Calculated properties

With PBE0-D3(BJ)//ωB97X-D3(BJ), we obtain for gaseous BCl2(NC4H8) (name: dichloro(pyrrolidino)borane) (remark: not checked against measurements; the ion is at best metastable) an anion vertical electron detachment energy (VEDE) of 0.79 eV.
Calculations on gaseous MnCp(CO)2(CNMe) (name: dicarbonyl(cyclopentadienyl)(methyl isocyanide)manganese) with B2GP-PLYP-D3(BJ)//ωB97X-D3(BJ) (remark: not checked against measurements; spin-contaminated; the ion is at best metastable) yield an anion vertical electron detachment energy (VEDE) of 0.51 eV.
With B2GP-PLYP-D3(BJ)//ωB97X-D3(BJ), we obtain for gaseous CoCp(CO)(SMe2) (name: carbonyl(cyclopentadienyl)(dimethyl sulfide)cobalt) (remark: not checked against measurements; spin-contaminated) a vertical detachment energy of the anion (weakly bound fragments) of 1.34 eV.